{"formula": "cubic Ni3AuC", "sg": "Pm-3m, No. 221", "xc": "optB86b-vdW", "density of states within about 0.4 eV of the Fermi level [states/eV per atom]": 0.883, "spin polarisation near the Fermi level [%]": -2.83, "largest spin moment on one atom [μB]": 0.060}